Computed values

Task: estimate the BEEF-vdW result for neutral antisite germanium on the iridium sublattice (Ge_Ir) (site 1 of 3) in tetragonal InIr4Sr2Ge3 (space group P-4m2) (30-site supercell).
Answer: average DOS within approximately ±0.4 eV of the Fermi level 0.477 states/eV per atom

Q: What does HSE06 give for neutral antisite cobalt on the aluminum sublattice (Co_Al) (next to 6 Al and 4 Co) in tetragonal Al8Co4Sc (space group I4/mmm) (26-site supercell)?
A: The average DOS within approximately ±0.4 eV of the Fermi level is 0.407 states/eV per atom.